DFT results

CoO [P63mc] by AM05 (remark: not the ground state) => largest atomic spin magnetic moment 0.879 μB [measured: CoO (Fm-3m): ordered moment 3.8 μB (for Co, bulk)]
MnHf₂Se₃S₃ [Cm] by r²SCAN+rVV10 => largest atomic spin magnetic moment 3.390 μB
Sr2CrNbO6 [C2/m], spins alternating (010) planes by r²SCAN => largest atomic spin magnetic moment 2.697 μB
RuAgRbCl₆ [P312] by PBEsol+SOC => largest atomic spin magnetic moment 1.224 μB, maximum absolute m_orb over all atomic sites 0.135 μB
BaCaMnO4 [I4mm] by MS-PBEl => largest atomic spin magnetic moment 2.645 μB
CrAlF6 [P4/mmm], spins up-up-down by HSE => largest atomic spin magnetic moment 2.377 μB, energy relative to the ferromagnetically initialized state -16.95 meV per Cr atom
RuAgNaCl₆ [P312] by HLE17 (remark: doubtful: the cells may be in different spin or electronic states, so their differences needn't come from the stated change) => largest atomic spin magnetic moment 1.436 μB
natrochalcite-type RbH₃Cu₂S₂O₁₀ by LDA+U (remark: not the ground state) => largest atomic spin magnetic moment 0.681 μB
Cu₃SrO₄ [Cmmm] by HSE (remark: doubtful) => largest atomic spin magnetic moment 0.651 μB
V₅MgO₁₂ [C2], +2% axial strain along [100] at fixed cross-section by r²SCAN => largest atomic spin magnetic moment 1.776 μB, total energy per atom referenced to zero strain 2.001 meV/atom, tension-positive uniaxial stress 2.379 GPa
VSe₂ [R3m], under 0.5 GPa by HSE06+D3(BJ) => largest atomic spin magnetic moment 1.258 μB
PbNiK₂O₄ [P2/m], ferromagnetic (001) sheets with alternating magnetization by HISS => largest atomic spin magnetic moment 1.780 μB
C10H14N4NiO10 [P-1], at 6 GPa by r²SCAN+rVV10 => largest atomic spin magnetic moment 1.659 μB
NpO2F2 [R-3m], +3% uniaxial strain along [11-20] by rVV10 => largest atomic spin magnetic moment 0.785 μB, tension-positive uniaxial stress 3.455 GPa
Ga₆Ni₂Co₃Rh [I4/mmm], cell parameters taken from RhCo₃Ni₂Al₆ by HISS (remark: doubtful) => largest atomic spin magnetic moment 1.684 μB
In₃MnSr [Pm3̄m], under uniaxial strain of +1% in the [001] direction by HSE => largest atomic spin magnetic moment 3.720 μB
OsSrF₆ [R3̄] by WC => largest atomic spin magnetic moment 1.451 μB
PbVO3 [P21/m], spins ferromagnetic by GGA-PBEsol => largest atomic spin magnetic moment 0.750 μB
defect chalcopyrite Ga₂CoS₄, 120° spiral magnetic order by PBEsol+U => largest atomic spin magnetic moment 2.325 μB, relative energy vs. the run started with all spins parallel -4.103 meV per Co atom
SrBiFeNbO6 [R3], -2.25% biaxial strain in the (0001) plane, other dimensions held by r²SCAN => largest atomic spin magnetic moment 3.529 μB, total energy per atom referenced to zero strain 13.19 meV/atom, mean biaxial stress (tension positive) -7.473 GPa
FeBaSbO₆ [P312], ferromagnetically ordered by OFR2 => largest atomic spin magnetic moment 2.286 μB
NpF₄ [I4₁/amd] by PBEsol+SOC => largest atomic spin magnetic moment 2.656 μB, maximum absolute m_orb over all atomic sites 3.552 μB
NdCsO₂ [R3̄m] by GGA-PBEsol => largest atomic spin magnetic moment 2.835 μB
1T-NiLi₂O₂, UUD spin structure by PBEsol+SOC => largest atomic spin magnetic moment 1.502 μB, maximum absolute m_orb over all atomic sites 0.137 μB, magnetic energy difference E − E(FM start) 30.95 meV per Ni atom